Computed values

When tetragonal Bi2 Eu1 Mn1 (space group I4/mmm, #139) is calculated with r2SCAN+rVV10, the calculated E$_{gap}$ is 0.00 eV. When tetragonal Ca1 In6 Ni1 (space group P4/mmm, #123) is calculated with DFT-r2SCAN, the calculated E$_{gap}$ is 0.00 eV.